{"compound": "La7YO12", "space_group": "#6", "system": "under biaxial strain of +1.6% in the (001) plane, other dimensions fixed", "method": "DFT (r2SCAN)", "strain energy [meV per atom]": 5.654, "average in-plane stress (tensile positive) [GPa]": 3.767}